First-principles data

Mg5PdIn [P4/mmm, tetragonal] / PBEsol / cell volume per atom 20.9 Å³ per atom
TaRh2 [Cmmm, orthorhombic], biaxially strained by -1.6% in the (001) plane / r2SCAN / cell volume per atom 14.6 Å³ per atom
In2SbBi [I-42d, tetragonal] / revPBE0 / cell volume per atom 37.2 Å³ per atom
Y2BiTe [R-3m, rhombohedral] / MS-PBEl / cell volume per atom 30.4 Å³ per atom
TaZrMn4 [F-43m] / HSE06 (remark: doubtful) / cell volume per atom 17.1 Å³ per atom
BaYSe2F [P4/mmm, tetragonal] / BEEF-vdW / cell volume per atom 28.0 Å³ per atom
PdPt [C2/m, monoclinic] / HSE06 / cell volume per atom 15.0 Å³ per atom
zinc metagermanate [Amm2, orthorhombic] / AM05+U / cell volume per atom 14.2 Å³ per atom